Calculated properties

VTaO4 (space group P-4m2) by DFT-HSE06 → net magnetic moment 0.3 μB/atom
alpha-NaAlO2 (space group R-3m), +0.5% uniaxial strain along [1-100] by revPBE (remark: doubtful) → hole mass (harmonic mean over directions) 2.347 m_e
CoPdNi2Ge4 (space group Pm), -3.6% biaxial strain parallel to (001) by DFT-PBEsol → lattice constant a 5.222 Å, lattice constant b 3.288 Å, lattice constant c 6.186 Å, density 8.963 g/cm³, mean distance to the nearest neighbour 2.330 Å, shortest distance from Ge to its first shell of neighbours 2.263 Å
Ga2Al2N3P (space group P3m1) by DFT-PBEsol → density of states within about 0.2 eV of the Fermi level 0.063 states/eV per atom